When calcium wolframate (001) [#88] (5.8 Å thick layer) is calculated with HSE06@PBE, the computed minimum direct band gap is 6.094 eV.